Computed values

1. Si(100)-(2×1), with one F on each dimer atom, etch step (*O)(*Si)(*SiF)SiF + F2(g) → (*O)(*Si)SiF2 + *SiF2 (F2 breaking the Si-Si dimer bond; O inserted in one of its back bonds), 1.18 nm² cell: r2SCAN+rVV10 product Si–F bond length (shorter of the two newly formed bonds) 1.57 Å, new Si–F bond length in the final state, longer of the two 1.59 Å
2. H-terminated 4H-SiC(0001) (one H per surface Si atom), etch step (*C)3Si• + ClF3(g) → (*C)3SiF + ClF2(g) (the dangling bond taking F from ClF3), computational cell spanning 0.98 nm² in the surface plane: r2SCAN+rVV10 (remark: a structure isn't fully relaxed; on the hexagonally stacked one of this polytype's two terraces) interatomic distance between the newly bonded Si and F atoms in the product 1.61 Å
3. (100)-oriented Si0.5Ge0.5 with a 2×1 surface whose dimer atoms each carry one F, etch step (*GeF)(*Si)2SiF + F2(g) → (*Si)2SiF2 + *GeF2 (F2 breaking the Si-Ge dimer bond), attack on the 2.47 Å bond of Si, initial distances to F, Si, Si and Ge of 1.59, 2.35, 2.35 and 2.47 Å respectively, 1.22 nm² slab cell: r2SCAN+rVV10 (remark: one random arrangement of the alloy) interatomic distance between the newly bonded Si and F atoms in the product 1.59 Å, interatomic distance between the newly bonded Ge and F atoms in the product 1.72 Å
4. (10-10) surface of β-Si3N4 terminated by NH2 (4.5 nm⁻²) and NH (4.5 nm⁻²), etch step (*N)3SiF + HF(g) + NH3(g) → (*N)2SiF2 + *NH + NH3(g) (HF breaking the Si-N back bond, with NH3 as the proton's relay), computational cell spanning 1.32 nm² in the surface plane: r2SCAN+rVV10 interatomic distance between the newly bonded Si and F atoms in the product 1.60 Å, interatomic distance between the newly bonded N and H atoms in the product 1.02 Å